Mn₂FeOF₅ [Pca2₁, #29] / r2SCAN+U / volume: 12 Å³ per atom
CH3I [Pnma] / r2SCAN+rVV10 / volume: 15 Å³ per atom
cadmium gallium antimonide Cd₃GaSb₃ [P2₁/c, #14] / r2SCAN+rVV10 / volume: 29 Å³ per atom
intermetallic Mg₃Zr₄In₁₃ [P4/m, #83] / DFT-r2SCAN / volume: 22 Å³ per atom